Calculated properties

formula; space group; case; theory; d(Cd–Te) of the most stretched bond at tensile strain ε = 25% [Å]; d(Cd–Te) of the most stretched bond at tensile strain ε = 26.2% [Å]; d(Cd–Te) of the most stretched bond at tensile strain ε = 27.5% [Å]
cadmium telluride (CdTe); F4̄3m; under uniaxial tension along [110], all other stress components relaxed; r2SCAN meta-GGA; 3.058; 3.068; 3.078